formula, case, functional, remark, result
a 2-atom Mg cluster on monolayer 1T-PtSe2, "lowest form found, unreacted with the surface", r2SCAN+rVV10, this method missed its lab check, "energy gain per atom on clustering of isolated adatoms (positive if clustering is favorable) -0.01 eV; reaction energy for cluster(N) → cluster(N−1) + isolated adatom, all adsorbed -0.01 eV; E/atom above the bulk metal 0.83 eV; cluster binding energy per atom with respect to atoms in vacuum (> 0 if bound) 0.98 eV"
Au_3 cluster on the clean InP(110) surface, "lowest form found, unreacted with the surface", r2SCAN+rVV10, this method missed its lab check, "energy gain per atom on clustering of isolated adatoms (positive if clustering is favorable) 0.53 eV; reaction energy for cluster(N) → cluster(N−1) + isolated adatom, all adsorbed 0.51 eV; E/atom above the bulk metal 0.67 eV; cluster binding energy per atom with respect to atoms in vacuum (> 0 if bound) 3.15 eV"
Re_6 cluster on the clean RuAl(110) surface, "lowest form found, unreacted with the surface", r2SCAN+rVV10, this method missed its lab check; the program warned about an electronic state; the slab's magnetism may be an artefact, "energy gain per atom on clustering of isolated adatoms (positive if clustering is favorable) 0.88 eV; reaction energy for cluster(N) → cluster(N−1) + isolated adatom, all adsorbed 1.39 eV; E/atom above the bulk metal 1.45 eV; cluster binding energy per atom with respect to atoms in vacuum (> 0 if bound) 6.51 eV; reaction energy for dissociation into adsorbed fragments of 4 and 2 atoms 1.57 eV; reaction energy for dissociation into adsorbed fragments of 3 and 3 atoms 2.56 eV"
supported In_2 cluster on the θ-TaN(0001) surface with a complete NH layer in the next N positions, "lowest form found, unreacted with the surface", PBEsol, the same calculation in r2SCAN+rVV10 missed its lab check; an idealized termination, "energy gain per atom on clustering of isolated adatoms (positive if clustering is favorable) -0.12 eV; reaction energy for cluster(N) → cluster(N−1) + isolated adatom, all adsorbed -0.24 eV; cluster binding energy per atom with respect to atoms in vacuum (> 0 if bound) 1.89 eV"
Ru_2 on bare Si(100)-p(2×2) with tilted (buckled) dimers, "lowest form found, including any reaction with the surface", r2SCAN+rVV10, "this method missed its lab check; an atom lies within the surface; the lowest form lies wholly beneath the top layer; it reacts with the surface, and a lower structure may well be missing", energy gain per atom on clustering of isolated adatoms (positive if clustering is favorable) -0.78 eV; E/atom above the bulk metal -0.03 eV; cluster binding energy per atom with respect to atoms in vacuum (> 0 if bound) 6.70 eV
a 3-atom Re cluster on bare wurtzite ZnO(10-10), "lowest form found, unreacted with the surface", PBEsol, the same calculation in r2SCAN+rVV10 missed its lab check; rests on an intact structure that is metastable against reacting with the surface, energy gain per atom on clustering of isolated adatoms (positive if clustering is favorable) 2.94 eV; E/atom above the bulk metal 3.80 eV; cluster binding energy per atom with respect to atoms in vacuum (> 0 if bound) 4.99 eV
a 4-atom Co cluster on α-cristobalite SiO2(101) with 4.9 Cl per nm², "lowest form found, unreacted with the surface", rev-vdW-DF2, "the same calculation in r2SCAN+rVV10 missed its lab check; an atom lies within the surface; may include a change of the surface itself; includes the cost of raising sunken adatoms to the surface; a lower flat form between the capping groups may have been missed; a much lower form may have been missed; rests on an intact structure that is metastable against reacting with the surface; the flat form may be barely stable, or a saddle", "energy gain per atom on clustering of isolated adatoms (positive if clustering is favorable) 1.37 eV; reaction energy for cluster(N) → cluster(N−1) + isolated adatom, all adsorbed 2.29 eV"
In_5 on clean β-Si3N4(0001), "lowest form found, unreacted with the surface", PBEsol, "the same calculation in r2SCAN+rVV10 missed its lab check; the surface is metastable, as it has a lower form", "energy gain per atom on clustering of isolated adatoms (positive if clustering is favorable) 0.35 eV; reaction energy for cluster(N) → cluster(N−1) + isolated adatom, all adsorbed 0.60 eV; cluster binding energy per atom with respect to atoms in vacuum (> 0 if bound) 3.31 eV; reaction energy for dissociation into adsorbed fragments of 3 and 2 atoms 0.44 eV"
"Sn_3/WC(0001)-W (clean surface, W-terminated)", "lowest form found, unreacted with the surface", PBEsol, the same calculation in r2SCAN+rVV10 missed its lab check, "energy gain per atom on clustering of isolated adatoms (positive if clustering is favorable) 0.48 eV; reaction energy for cluster(N) → cluster(N−1) + isolated adatom, all adsorbed 0.84 eV"